formula & symmetry & case & method & remark & E$_{vac}$ − E$_{F}$ [eV] & experimental value \\
\hline
Ni2Si & Pnma & (010) surface, 5.6 Å film & PBE & - & 5.01 & Ni2Si (Pnma): work function 4.94 eV \\
rhombohedral In$_{2}$Te$_{3}$ & R$\bar{3}$m & two-dimensional crystal, 3 layers & PBE+D3(BJ) & - & 5.23 & - \\
orthorhombic PtHfGe$_{2}$ & Pmn2$_{1}$ & (100)-oriented surface, 5.7 Å film & PBE & - & 4.49 & - \\
MgPt2Al & P21 & (001) surface, 5.0 Å film & r²SCAN & - & 4.12 & - \\
orthorhombic CoSc$_{3}$C$_{4}$ & Immm & (100)-oriented surface, 8.4 Å film & LDA & - & 4.07 & - \\
FeCoNi2 & Pmm2 & (110) surface, 6.1 Å film & PBE & - & 4.92 & - \\
rhombohedral SnInAu & R$\bar{3}$m & (0001)-oriented surface, 15.3 Å film & PBE & - & 4.04 & - \\
monoclinic SnNbSeS$_{3}$ & Pm & two-dimensional crystal, 2 layers & LDA & - & 5.78 & - \\
WMoN & R3m & (11-20) surface, 4.3 Å film & LDA & - & 4.48 & - \\
orthorhombic NiFeB$_{2}$ & Amm2 & (010)-oriented surface, 8.6 Å film & PBEsol & - & 4.82 & - \\
Al2MnCu & P4/mmm & (110) surface, 7.9 Å film & r²SCAN & - & 4.68 & - \\
ZrB$_{2}$ & - & slab cut parallel to the (11$\bar{2}$0) plane, about 9 Å thick, with Ti for the outermost Zr & PBE & - & 4.51 & - \\
TiCrN2 & P4/mmm & (110) surface, 6.2 Å film & PBEsol & - & 3.47 & - \\
monoclinic Rh$_{3}$Te$_{4}$ & C2/m & (001)-oriented surface, 5.9 Å film & PBEsol & - & 4.83 & - \\
orthorhombic Cu$_{2}$SrO$_{3}$ & Pmmn & (100)-oriented surface, 3.9 Å film & AM05 & - & 4.25 & - \\
orthorhombic PdTiSi$_{2}$ & Pmn2$_{1}$ & (010)-oriented surface, 17.2 Å film & PBEsol & - & 4.69 & - \\
SnTaS$_{4}$ & - & two-dimensional crystal & PBEsol & - & 5.52 & - \\
WMoTe4 & - & sheet & optB88-vdW & - & 4.74 & - \\
tetragonal Al$_{2}$CuAg & P4mm & (110)-oriented surface, 8.0 Å film & PBEsol & - & 4.39 & - \\
orthorhombic Nb$_{3}$TaO$_{8}$ & Cmmm & (010)-oriented surface, 3.5 Å film & r²SCAN & - & 5.51 & - \\
MgAg2Cd & Fm-3m & (110) surface, 9.3 Å film & r²SCAN & - & 4.26 & - \\
orthorhombic CoTiSi & Pnma & (100)-oriented surface, 12.2 Å film & PBE & - & 4.80 & - \\
NbP & I41md & (110) surface, 3.5 Å film & PBE & - & 4.30 & - \\
monoclinic Ir$_{2}$Co & C2/c & (001)-oriented surface, 8.6 Å film & r²SCAN & doubtful & 5.30 & - \\
tetragonal NiPdGe & P4/nmm & (100)-oriented surface, 9.1 Å film & PBE & - & 4.63 & - \\
LiAg2 & P2/m & (001) surface, 13.5 Å film & optB86b-vdW & - & 3.53 & - \\
2H-NbS$_{2}$ & P6$_{3}$/mmc & two-dimensional crystal, 4 layers & PBE+D3(BJ) & - & 6.12 & - \\
ScSbSeTe2 & - & Pb substituting for Sb in a sheet, 1 in 7 & PBEsol & doubtful & 5.05 & - \\
naquite (FeSi) & - & (001)-oriented surface, 8.9 Å film & PBE & doubtful & 4.56 & - \\
orthorhombic MoW$_{2}$Ta & Cmm2 & (010)-oriented surface, 6.8 Å film & LDA & - & 5.03 & - \\
trigonal SrSi$_{2}$ & P$\bar{3}$m1 & (11$\bar{2}$0)-oriented surface, 4.0 Å film & PBE & - & 3.79 & - \\
IrCo4 & C2/m & (001) surface, 5.4 Å film & PBE & - & 4.40 & - \\